Computed values

1. CH(ads) layer on MoSi2(110) (tetragonal phase, Mo/Si-term.), 1.25 nm² surface supercell: optB88-vdW//rev-vdW-DF2 (remark: not checked against measurements; the surface itself rearranges) mean energy of formation per adsorbate from CH4(g) and H2(g) at 8.8 per nm² 1.45 eV
2. HCl on Mo(110) with 8.0 preadsorbed Cl atoms per nm², 1.12 nm² surface supercell: RPBE//rev-vdW-DF2 (remark: the same calculation in rev-vdW-DF2 missed its lab check on clean surfaces; an adsorbed state may be short-lived; it binds differently on the clean surface) coverage-induced change in adsorption energy from the clean surface (positive if weaker) 0.02 eV
3. polar orthorhombic (Pca21) HfO2 with Y on 6.25% of the cation sites and compensating vacancies on 1.56% of the O sites, (001) film, ε_xx = ε_yy = -1%, single SQS cell (Hf30Y2O63): r2SCAN+rVV10 mean Z* of Y 3.97 e, mean Z* of Hf 5.17 e, mean Z* of O -2.59 e
4. the reaction CNH* → NH* + C* on Al-terminated Al3Ti(110): r2SCAN+rVV10//rev-vdW-DF2 (remark: not checked against measurements) ΔE of reaction with adsorbates at infinite separation -0.95 eV
5. hcp Ru asymmetric 70° GB (10 -6 -4 1)/(8 -6 -2 -9) with interstitial N, MLFF-screened site, rank 3 out of 130 counting from the most stable, areal solute concentration 0.99 atoms/nm²: r2SCAN + Landauer transport (remark: this method missed its lab check on pure metals' clean boundaries) ΔRA relative to the clean boundary 0.031 fΩ m², RA product 0.790 fΩ m², mean reflection coefficient for electrons arriving from the (10 -6 -4 1) grain 52.6 %, mean reflection coefficient for electrons arriving from the (8 -6 -2 -9) grain 58.3 %, Landauer conductance per unit area 0.7022 ×10¹⁵ S/m²
6. Ru_4 cluster on α-cristobalite SiO2(101) functionalized with F at 4.9 per nm², non-reacted adsorption configuration: GGA-PBEsol (remark: the same calculation in r2SCAN+rVV10 missed its lab check; rests on an intact structure that is metastable against reacting with the surface; the flat form may be barely stable, or a saddle) energy of the heaped or upright form less the flat-lying form -0.09 eV
7. CuAu-I ordered InGaAs2 (No. 115), H–Si complex (H_i–Si_Ga), In and Ga in alternate (001) planes (the real alloy is mostly random), charge 0, atom: As with 1 Ga at 2.47 Å, 2 In at 2.62 Å and 1 Si at 2.95 Å, 2.9 Å from the defect: PBEsol ΔSCF on r2SCAN geometries (remark: such values missed their lab check; one k-point can split like atoms by about 0.3 eV) As 3d core-level binding energy shift from the defect-free crystal -0.30 eV
8. gas-phase reaction Sb(NEtMe)3 + H2O → Sb(NEtMe)2(OH) + HNEtMe: transition-state theory on PBE0-D3(BJ) (remark: not checked against measurements; the barrier from the reactants' complex may be much higher) log10(k′/s⁻¹), with k′ the pseudo-first-order rate constant at 100 Pa co-reactant and 200 °C -0.1, log10(k′/s⁻¹), with k′ the pseudo-first-order rate constant at 100 Pa co-reactant and 300 °C 0.3, log10(k′/s⁻¹), with k′ the pseudo-first-order rate constant at 100 Pa co-reactant and 400 °C 0.6